Simulation summary

aqueous-phase scission of the silicon–nitrogen bond in SiF3-N(CH3)SiH3 (a molecular model for SiCN) by H3PO4, extra explicit waters: 3, etchant: 1 M, mechanism: associative | LC-ωPBE-D3(BJ)/SMD//B3LYP-D4 (remark: this method missed its lab check) | Gibbs free energy of the third intermediate (adduct) relative to the separated reactants at 25 °C: -41.5 kJ/mol | Gibbs free energy of the product complex relative to the separated reactants at 25 °C: -63.3 kJ/mol
the aqueous cleavage of the Si-P bond of SiF3-PH2 (a cluster model of phosphorus-doped silicon) by HF, 3 further explicit waters, etchant at 1 mol/L, associative path | r2SCAN-D4/SMD//B3LYP-D4 (remark: this method missed its lab check) | Gibbs free energy of the third intermediate (adduct) relative to the separated reactants at 25 °C: -68.7 kJ/mol | Gibbs free energy of TS4 (Si–P cleavage and H transfer) relative to the separated reactants at 25 °C: -53.4 kJ/mol | Gibbs free energy of the product complex relative to the separated reactants at 25 °C: -84.7 kJ/mol